First-principles data

Y6CuSe3S2 in C2/m by hybrid DFT (HSE06) => density of states within about 0.4 eV of the Fermi level 0.311 states/eV per atom
D022 TaAl3 in I4/mmm, point defect Sc_Ta, 1 of 9 replaced by LDA+SOC => density of states within about 0.4 eV of the Fermi level 0.222 states/eV per atom
Ti2VMo5 in I4/mmm by BLYP => density of states within about 0.4 eV of the Fermi level 1.016 states/eV per atom
tetragonal Sr2RuNiSi2 in P-4m2 by HSE12s => density of states within about 0.4 eV of the Fermi level 0.416 states/eV per atom
cubic BaSrPdAg in F-43m, neutral point defect Vac_Sr, 32 atoms per supercell by DFT (r2SCAN) => density of states within about 0.4 eV of the Fermi level 0.457 states/eV per atom
trigonal Y2Pd6P3 in P31m, neutral point defect P_i, 33 atoms per supercell by DFT-PBEsol => density of states within about 0.4 eV of the Fermi level 0.418 states/eV per atom
YHfNi2Al4 in Amm2, neutral Al-on-Ni antisite (next to 6 Al and 3 Hf), 32-atom cell by r²SCAN+rVV10 => density of states within about 0.4 eV of the Fermi level 0.343 states/eV per atom
tetragonal La2TiZnAs2O2 in P-4m2 by DFT-PBEsol => density of states within about 0.4 eV of the Fermi level 0.514 states/eV per atom
tetragonal Ti10PtSb5 in I422 by hybrid DFT (HSE06) => density of states within about 0.4 eV of the Fermi level 0.525 states/eV per atom
Ir3Ge in I4/mcm by DFT (LDA) => density of states within about 0.4 eV of the Fermi level 0.650 states/eV per atom
orthorhombic Fe5Ga3 in Cmmm by DFT-PBEsol => density of states within about 0.4 eV of the Fermi level 0.866 states/eV per atom, spin polarisation near the Fermi level -55.77 %, largest spin moment on one atom 2.069 μB
L12 TiAl3 by hybrid DFT (HSE06) => density of states within about 0.4 eV of the Fermi level 0.430 states/eV per atom
monoclinic Sc5SiSe5 in C2/m by OFR2 => density of states within about 0.4 eV of the Fermi level 0.250 states/eV per atom
Cr2GaC MAX phase, point defect Ag_Ga, 1 of 8 replaced by hybrid DFT (HSE06) => density of states within about 0.4 eV of the Fermi level 0.351 states/eV per atom
cubic CeAgCd2 in Fm-3m by TM => density of states within about 0.4 eV of the Fermi level 1.002 states/eV per atom, spin polarisation near the Fermi level 47.67 %, largest spin moment on one atom 0.889 μB
Pd3AgZn in C2/m by r²SCAN+D3(BJ)+SOC => density of states within about 0.4 eV of the Fermi level 0.393 states/eV per atom
hexagonal Co3N in P6322, point defect Ge_Co, 1 of 18 replaced by SOGGA => density of states within about 0.4 eV of the Fermi level 1.210 states/eV per atom, spin polarisation near the Fermi level -46.87 %, net spin moment of the cell 12.97 μB, largest spin moment on one atom 1.172 μB
tetragonal Ta4CuGa in I422 by SG4 => density of states within about 0.4 eV of the Fermi level 0.717 states/eV per atom
trigonal ordered Sn0.25Ge0.6875Si0.0625 in P3m1, neutral point defect Ge_Sn (site 1 of 4), 48 atoms per supercell by HSE03 => density of states within about 0.4 eV of the Fermi level 0.104 states/eV per atom
Au4In3Sb in Cm by DFT-PBEsol => density of states within about 0.4 eV of the Fermi level 0.342 states/eV per atom
cubic Zr4Ru7Ge6 in Im-3m, neutral point defect Vac_Ru (12-fold site), 34 atoms per supercell by DFT-PBEsol => density of states within about 0.4 eV of the Fermi level 0.591 states/eV per atom
orthorhombic TiWB2 in Amm2, neutral point defect Vac_W, 28 atoms per supercell by hybrid DFT (HSE06) => density of states within about 0.4 eV of the Fermi level 0.218 states/eV per atom
orthorhombic ZnVAlO4 in Imma by DFT-PBEsol => density of states within about 0.4 eV of the Fermi level 0.343 states/eV per atom, spin polarisation near the Fermi level 98.12 %, largest spin moment on one atom 1.569 μB
trigonal ordered TaW0.5Mo2.5N4 in P3m1, vanadium atom occupying a molybdenum lattice site (site 4 of 5), V doping level: 6.67% by r²SCAN+SOC => density of states within about 0.4 eV of the Fermi level 0.343 states/eV per atom
monoclinic Ba3LaS4 in P2/c by r²SCAN+SOC => density of states within about 0.4 eV of the Fermi level 0.297 states/eV per atom
orthorhombic CaLa3Te4 in Cmmm by hybrid DFT (HSE06) => density of states within about 0.4 eV of the Fermi level 0.469 states/eV per atom
monoclinic MnFeCo3Ni3 in C2/m by DFT-PBEsol => density of states within about 0.4 eV of the Fermi level 1.218 states/eV per atom, spin polarisation near the Fermi level -6.49 %, largest spin moment on one atom 2.704 μB
orthorhombic Rh4CuAl3 in Pmmm, neutral point defect Cu_Al (14-fold site), 32 atoms per supercell by hybrid DFT (HSE06) => density of states within about 0.4 eV of the Fermi level 0.336 states/eV per atom
Rh3Ni3Cu2Al8 in P4/mmm, neutral Cu-on-Rh antisite (site 1 of 3), 32-atom cell by DFT (r2SCAN) => density of states within about 0.4 eV of the Fermi level 0.332 states/eV per atom
rhombohedral Mg2Pd3Si in R-3m, point defect Al_Si, 1 of 4 replaced by DFT (r2SCAN) => density of states within about 0.4 eV of the Fermi level 0.268 states/eV per atom
tetragonal SrCuO2, point defect Pt_Cu, 1 of 8 replaced by DFT (LDA) => density of states within about 0.4 eV of the Fermi level 0.345 states/eV per atom
hexagonal BaAuGe in P63/mmc, point defect Rb_Ba, Rb doping level: 25% by DFT (LDA) => density of states within about 0.4 eV of the Fermi level 0.722 states/eV per atom